Simulation summary

1. 4H-CSi (space group P63mc), Ti-on-Si substitution adjacent to a Cl-on-C substitution, 4H polytype, charge +1, spin 1, on the quasi-cubic site of C and the quasi-cubic site of Si, about Cs symmetry, nucleus: Si with 4 C at 1.88 to 1.90 Å, 5.68 Å from the atom with the most spin: DD-PBE0 on HSE06 geometries (remark: the ground state is unsure; the isotropic part lacks core polarization) isotropic hyperfine constant a(²⁹Si) -43.4 MHz, ²⁹Si anisotropic hyperfine parameter b (with A∥ = a + 2b) -0.98 MHz